## Cd<sub>3</sub>Sc<sub>3</sub>P<sub>3</sub>SeS<sub>2</sub> (Cm)
LDA results
electron band mass: 0.22 m0

## Mo5Nb3 (P4/mmm)
r²SCAN results
enthalpy of formation: -0.13 eV/atom

## Zr<sub>2</sub>Zn<sub>2</sub>Ag<sub>2</sub>InAl (P-4m2)
r2SCAN+SOC results
electronic DOS in a window of about ±0.2 eV centered on the Fermi energy: 0.356 states/eV per atom

## BaYAgSe<sub>3</sub> (Cmcm)
r²SCAN results
remark: without LO-TO splitting
highest-frequency Γ mode without LO–TO splitting: 192 cm-1

## CsRbK<sub>2</sub>Cl<sub>4</sub> (P2/m)
HSE06 results
compression modulus: 15 GPa

## ordered Mo<sub>2.5</sub>W<sub>0.5</sub>Co (P-4m2)
r²SCAN results
cell volume per atom: 14.5 Å3/atom

## MoAl<sub>7</sub> (P2/m)
PET-OMAD-S (machine-learned potential) results
remark: without LO-TO splitting
highest-frequency Γ mode without LO–TO splitting: 354 cm-1

## Nb<sub>4</sub>Rh<sub>4</sub>SbP<sub>3</sub> (P-43m)
GGA-PBEsol results
softest optical mode frequency at q = 0 (negative if unstable): 65.84 cm-1

## MgSiSb<sub>2</sub> (Cm)
TPSS results
remark: doubtful: it includes the strain energy of another functional's geometry
enthalpy of formation: 0.01 eV/atom

## 8H-ZnS, biaxially strained by -2.4% in the (10-10) plane
HSE06 results
theoretical E<sub>g</sub>^dir: 3.356 eV
energy relative to the unstrained structure: 9.901 meV per atom
average in-plane stress (tensile positive): -3.351 GPa
observed: unstrained ZnS (8H, P63mc): band gap 3.83 eV

## Mg2SnSiN4 (I-42m), -4.5% uniaxial strain along [100]
LDA results
theoretical bandgap: 1.40 eV

## CaMgYWO6 (Cm)
HSE06 results
enthalpy of formation: -2.69 eV/atom

## L10 FePt (P4/mmm), uniaxial ε_[100] = +3%, ε<sub>⊥</sub> = 0
PBEsol+DMFT results
largest long-lived d-shell local moment in the paramagnetic state: 2.753 Bohr magnetons
maximum equal-time d-shell moment: 2.929 Bohr magnetons

## Sc4PAs3 (Cmmm), -3% uniaxial strain along [010]
HSE06 results
cell volume per atom: 19.6 Å3/atom

## Ga<sub>2</sub>SnTe (I-42d)
GGA-PBEsol results
compression modulus: 43 GPa

## Li6AsSb (P-6m2)
HSE06 results
enthalpy of formation: -0.75 eV/atom

## V2MoCu (P4/mmm)
HSE06 results
softest optical mode frequency at q = 0 (negative if unstable): 155.5 cm-1

## Na<sub>2</sub>ScCl<sub>5</sub> (P4/mmm)
GGA-PBEsol results
theoretical bandgap: 3.13 eV

## KInS<sub>3</sub> (Cmc2<sub>1</sub>)
LDA results
enthalpy of formation: -0.57 eV/atom

## SnSe (Fmm2), at 2 GPa
LDA results
electronic DOS in a window of about ±0.2 eV centered on the Fermi energy: 0.146 states/eV per atom
average band velocity magnitude at E<sub>F</sub>: 5.802 10⁵ m/s

## LiBa<sub>2</sub>AgP<sub>2</sub> (P-6m2)
GGA-PBEsol results
elastic Debye temperature θ<sub>D</sub>: 294.2 K

## SrIn<sub>2</sub>SnO<sub>6</sub> (R-3)
HSE06 results
theoretical bandgap: 3.90 eV

## LiHfNO (P-6m2)
DD-RSH-CAM results
theoretical E<sub>g</sub>^dir: 3.768 eV

## GaAl2B2As5 (R3m)
HSE06 results
theoretical bandgap: 0.99 eV

## TiRuCoGa (F-43m), under 4 GPa
HSE06 results
remark: doubtful
theoretical E<sub>g</sub>^dir: 0.457 eV

## NaS<sub>3</sub> (Imm2)
GGA-PBEsol results
cell volume per atom: 22.4 Å3/atom

## Sr<sub>3</sub>Y<sub>2</sub>O<sub>6</sub> (I4/mmm), using the Sr<sub>3</sub>Sc<sub>2</sub>O<sub>6</sub> cell parameters
GGA-PBEsol results
theoretical E<sub>g</sub>^dir: 3.162 eV

## ordered Cd<sub>0.4</sub>Zn<sub>0.6</sub>O (R3m)
r²SCAN results
cell volume per atom: 13.4 Å3/atom

## In<sub>3</sub>AlP<sub>3</sub>Sb (R3m)
GFN1-xTB (tight binding) results
remark: without LO-TO splitting
highest-frequency Γ mode without LO–TO splitting: 366 cm-1

## CsKHfF<sub>6</sub> (P312)
PET-MAD-S 1.6 (machine-learned potential) results
stiffness matrix element C44: 9.42 GPa
Poisson's ratio (Hill): 0.343
longitudinal wave velocity of the polycrystalline aggregate: 2.654 km/s
S-wave velocity of the polycrystalline material: 1.298 km/s
elastic Debye temperature θ<sub>D</sub>: 152.8 K

## Mo2SSeTe2 (P3m1)
r²SCAN results
remark: doubtful: it includes the strain energy of another functional's geometry
enthalpy of formation: -0.52 eV/atom

## SrPbCu<sub>2</sub>Sb<sub>2</sub> (P-3m1)
PET-OMat-S (machine-learned potential) results
compression modulus: 49 GPa